First-principles data

rhombohedral BaTiF6 in R-3m | r2SCAN+U+rVV10 | hole mass in the lightest direction: 2.38 mₑ | hole mass in the heaviest direction: 10.53 mₑ | distance from the holes' edge to the other spin's: 0.00 eV | holes' distance to the next band at their edge: 0.47 eV